Formula, System, Method, Remark, Result
intact Si–Si bond close to the SiO2/Si(001) interface, "0.2 Å into the amorphous SiO2 from interface 2, total charge 0, reaction: Si-Si + H2 → Si-H + H-Si", r2SCAN + harmonic transition-state theory, one path at one site in one model; a route with other bond changes is lower; only H's modes are counted; no tunnelling; not checked against measurements, "forward kinetic isotope effect, kH/kD, at 125 °C 2.1; forward kinetic isotope effect, kH/kD, at 400 °C 2.0; kr,H/kr,D at 125 °C 2.7; kr,H/kr,D at 400 °C 1.9"
first intermediate in the aqueous cleavage of the Si-O bond of Si(OSiH3)2(NH2)-OSiH3 (a cluster model of silicon oxynitride) by H3PO4, "3 further explicit waters, etchant at 1 mol/L, associative path; at this point: adduct", B3LYP-D4/C-PCM, -, Si–O_LG distance (LG: leaving group) 1.650 Å
an isolated pair of neutral Co and Os atoms, "lowest electronic state found, head-on collision, by centre-of-mass energy", scalar-relativistic Hartree-Fock, not checked against measurements, classical turning point at 300 eV 0.855 Å; classical turning point at 1000 eV 0.647 Å; classical turning point at 3000 eV 0.4712 Å
"Cu2O(100) surface bearing 5.6 bridging OH groups per nm², representing the native oxide of copper", "reaction O-[C4H12NSi]* + MoCl5 → O-MoCl4* + [C4H12NSi]Cl at a full inhibitor layer of bis(dimethylamino)dimethylsilane (bound by SiMe2(NMe2)2 + H* → SiC4H12N* + C2H7N; 1.4 per nm²), less one molecule per cell,, A = 1.43 nm², P = 10 Pa", transition-state theory on optB88-vdW//r2SCAN+rVV10, not checked against measurements; with estimated vibrations, "lg(k/s⁻¹) for the reaction starting from the adsorbed state, 400 °C -8.2"
amorphous Ga-Zn oxide (Ga:Zn = 2:1), "O atom (bonded to 2 Ga and 2 Zn; 3.61 Å from the defect) at an O vacancy holding one H (charge -1; as H on metal; the missing O was bonded to 3 Ga; nearest metals Ga at 1.9 Å, Ga at 1.9 Å, Ga at 2.3 Å, Zn at 3.2 Å and Ga at 3.3 Å)", LAK on r2SCAN geometries, "such values missed their lab check; a learned potential made the glass; metals trap two of the electrons, and in HSE06 such forms are almost never as stable as charge +1; the sign means little, as η is near 1", nuclear quadrupole coupling constant C_Q of ¹⁷O -2.88 MHz
surface-bound I2 on silicon-terminated TaSi2(10-12), -, detailed balance with unit sticking on RPBE//rev-vdW-DF2, the same calculation in rev-vdW-DF2 missed its lab check on binding energies, log₁₀ of the desorption rate coefficient in s⁻¹ at 200 °C 12.8; log₁₀ of the desorption rate coefficient in s⁻¹ at 300 °C 13.2; log₁₀ of the desorption rate coefficient in s⁻¹ at 400 °C 13.4
amorphous SiO2 with 4.1 OH per nm², "C atom (in C8H11O2Si; bonded to 3 H and O; one of 2 alike) of the adsorbed product of the step O-H* + SiPh(OMe)3 → O-SiPh(OMe)2* + MeOH, coverage 0.69 per nm²", r2SCAN+rVV10, "one small patch, and a learned potential made the glass; the surface is metastable, as it has a lower form; the product may have lower forms", length of the C–H bond 1.09 Å; length of the C–O bond 1.43 Å; vertical position with respect to the top non-H surface atom prior to adsorption 2.6 Å
monoclinic zirconium(IV) oxide, "hydrogen–hydrogen defect pair (H_{i}–H_{i}), charge -1, spin 1/2, about C1 symmetry, nucleus: Zr with 7 O at 2.08 to 2.26 Å, 3.24 Å from the atom with the most spin", DFT-HSE06, "hardly checked against measurements for such a metal; this charge is never the stable one; much of the isotropic part may be the PAW potential's error; the isotropic part is numerically unsure by about 3 MHz; the orbital term is left out, and may be large; the isotropic part lacks core polarization", ⁹¹Zr hyperfine interaction tensor eigenvalue closest to zero 11.7 MHz; ⁹¹Zr principal hyperfine coupling constant of intermediate magnitude 25.3 MHz; zirconium-91 principal hyperfine coupling (largest in magnitude) 29.1 MHz
3C-carborundum, "nitrogen–vacancy defect pair (N_{C}–V_{Si}), 3C, charge state 0, S = 3/2, approx. C_3v symmetry", r2SCAN on HSE06 geometries, such values missed their lab check; a state with opposed spins is lower; not HSE06's ground state; not corrected for spin contamination, axial ZFS DSS from the spin-spin interaction alone 1380 MHz; absolute value of the rhombic ZFS parameter E (spin-spin part) 0.00 MHz
amorphous HfO2 with 6.7 OH/nm², "reaction O-H* + Hf(MeCp)2Me(OMe) → O-Hf(MeCp)2Me* + MeOH (Hf(MeCp)2Me(OMe) = methoxo(methyl)bis(methylcyclopentadienyl)hafnium) at a full inhibitor layer of butanethiol (bound by BuSH + OH* → C4H9S* + H2O; 3.3 per nm²), A = 1.19 nm², P = 10 Pa", transition-state theory on rev-vdW-DF2//r2SCAN+rVV10, "not checked against measurements; a surface atom is drawn up, over an unknown barrier; an unconfirmed saddle; one patch of a glass that a learned potential made; with estimated vibrations", "lg(k/s⁻¹) for the reaction starting from the adsorbed state, 250 °C -6.9"
a-InGaZnO (In:Ga:Zn = 1:2:1), "O vacancy (charge +1; the missing O was bonded to 1 In, 1 Ga and 1 Zn; nearest metals Ga at 1.9 Å, In at 2.1 Å, Zn at 2.1 Å, Zn at 3.4 Å and Ga at 3.5 Å)", LAK on r2SCAN geometries, not checked against measurements; a learned potential made the glass; this form is never the stable one in HSE06, "root-mean-square width of the entire electron spin resonance spectrum arising from indium, gallium and hydrogen hyperfine interactions 121.6 mT; residual In, Ga and H hyperfine-induced ESR width without the dominant nucleus (SD of the full spectrum about its centre) 36.1 mT; fractional spin participation ratio in a supercell of approximately 170 atoms 0.056"
t-HfO2:Nd (P42/nmc) with 18.8% Nd on the cation sublattice and 4.69% charge-compensating V_O on the O sublattice, "cell and ions relaxed to zero stress, single Hf26Nd6O61 SQS cell", r2SCAN+rVV10, "the tetragonal cell is distorted, and is tetragonal only on average; nearer to cubic than to tetragonal", average volume per cation 34.38 Å³
reaction Ru(tmm)(CO)3* → Ru(tmm)(CO)2* + CO* on Ru(0001) precovered with 10.1 O per nm², "1.59 nm² cell, tmm: trimethylenemethane", RPBE//rev-vdW-DF2, -, apparent activation energy relative to the gas-phase reactant 1.45 eV
Lu-doped polar orthorhombic ZrO2 (Pca2₁) with Lu on 18.8% of cation sites and charge-compensating vacancies on 4.69% of O sites, "cell and ions relaxed to zero stress, single Zr26Lu6O61 SQS cell", DFT-PBEsol, not checked against measurements; the polar phase is strongly distorted, calculated energy band gap (counting any defect levels) 3.56 eV
"tetragonal (P42/nmc) ZrO2 with Al on 3.12% of the cation sites, Y on 3.12% of the cation sites and compensating vacancies on 1.56% of the O sites", "stress-free, one quasi-random Zr30AlYO63 cell", r2SCAN+rVV10, not checked against measurements, Hill-averaged bulk modulus 186 GPa; G_VRH 66 GPa
"AlMe2Cl adsorbed on Ir(111), with a quarter layer of O in fcc hollows (2×2)", "non-dissociative adsorption, θ = 0.98 nm⁻²", r2SCAN+rVV10, "at best metastable, as a reacted form is lower in r2SCAN+rVV10", shortest Cl_ads–Ir_surf bond distance 2.42 Å; shortest Al_ads–O_surf bond distance 1.84 Å; maximum change in Al–Cl bond length upon adsorption 0.240 Å